First-principles data

compound, symmetry, system, theory, remark, effective mass of electrons [m_0]
trigonal Ca1 I6 Rb1 Sb1, P312, -, GGA-PBEsol, -, 1.00
trigonal C1 F2 Sc2, P-3m1, -, r²SCAN+D3(BJ), -, 0.63
orthorhombic ordered Mg0.25Zn0.75Se, Pmm2, -, GGA-PBEsol, -, 0.11
Li5AgH4At2, C222, -, r²SCAN, -, 0.67
triclinic As1 S3 Sc1 Se1, P1, -, MGGAC, -, 1.06
monoclinic Cs1 H1 Sn1, P2_1/m, -, r²SCAN, -, 0.20
monoclinic Mg1 Pb1 Sr2 Te4, P2/m, -, r²SCAN, -, 0.34
triclinic Al4 Cl4 S3 Se1, P1, -, vdW-DF-cx, doubtful, 0.52
Na2AgAsO4, I-4, -, BEEF-vdW, -, 0.41
trigonal Ga3 Hg3 I3 Se1 Te2, P31m, -, r²SCAN+D3(BJ), -, 0.14
monoclinic Ag1 Ba1 Bi1 Te3, P2_1/m, -, LDA, -, 0.21
rhombohedral ordered Hf0.5Zr0.5RhP, R3m, -, HSE06, -, 0.31
rhombohedral In4 P4 Se1 Zn1, R3m, -, WC, -, 0.06
cubic Al4 Bi3 Sb1, P-43m, -, TASK, -, 0.06
rhombohedral In2 Mg1 O6 Si1, R3, -, MVS, -, 0.32
CuAu-ordered GaAlN2, P-4m2, at 4 GPa, GGA-PBEsol, -, 0.27
triclinic ordered Zr0.5Ti0.5S2Br1.5Cl0.5, P1, -, rVV10, doubtful, 3.19
rhombohedral ordered CoPSe0.75S0.25, R3, -, GGA-PBEsol, -, 2.05
monoclinic Al2 Mg1 S1 Se3, Cm, -, r²SCAN+D3(BJ)-ATM, -, 0.29
orthorhombic ordered Cd0.75Zn0.25Se0.5Te0.5, Amm2, -, HISS, -, 0.13
CsAuHgTe2, Cmme, -, vdW-DF-cx, -, 0.37
monoclinic Fe1 O3 Sb1, Pm, -, TM, not the ground state; doubtful, 2.53
K6AgAuO2, P-6m2, -, AM05, doubtful, 0.70
AsPO4, Cmcm, -, PBEsol+D3, -, 0.65
tetragonal Cd1 K2 S4 Sn1, I-42m, -, GGA-PBEsol, -, 0.31
monoclinic Cl4 Li1 Y1, C2/m, -, r²SCAN+D3(BJ), doubtful, 1.18
rhombohedral Cl6 Cs1 Pb2 Tl1, R3, -, LDA, doubtful: it relaxed to a cell whose proportions differ from the given one's by over 8%, 1.10
monoclinic ordered Ba0.2Sr0.4Ca0.4O, C2/m, -, r²SCAN+D3(BJ), -, 0.55
tetragonal ordered Ga0.8Al0.2As, I-4, -, r²SCAN, -, 0.07
orthorhombic Na2 Pd3 Se4, Fmmm, -, rMS-RPBEl, -, 0.45
tetragonal Li1 Lu1 S2, I4_1/amd, -, r²SCAN, -, 0.36
orthorhombic I1 Se1 Y1, Pmmn, -, r²SCAN+D3(BJ), doubtful, 0.65